First-principles data

an O vacancy in amorphous InGaZnO4 of low density (5.53 g/cm³), 168-atom sample no. 4
functional: HISS + transition-state theory with r2SCAN prefactors
remark: a learned potential made the glass; not checked against measurements; corrected for the glass's own relaxation
log10(D [cm²/s]) (q = +2, T = 100 °C): -18.7